Simulation summary

Task: estimate the hybrid DFT (HSE06) result for orthorhombic BeSiN2 (-1.5% biaxial strain in the (001) plane).
Answer: lattice constant a 4.887 Å, lattice constant b 5.642 Å, lattice constant c 4.681 Å, density 3.351 g/cm³, mean distance to the nearest neighbour 1.723 Å and shortest distance from Si to its first shell of neighbours 1.718 Å
Experiment gives BeSiN2 (Pna21) a = 2.869, c = 4.668 Å (mean value; basic cell, superstructure ignored, on the paper's own axes). Experiment gives unstrained BeSiN2 (Pna21) a density of 3.24 g/cm³ (298 K, X-ray).

Q: What does BEEF-vdW give for orthorhombic Fe5CoGa2 in No. 55?
A: The reflectance at 589 nm is 66.88 %, the refractive index at 589 nm is 2.421, the extinction coefficient at 589 nm is 4.188, the refractive index at 193 nm is 1.512 and the extinction coefficient at 193 nm is 2.068.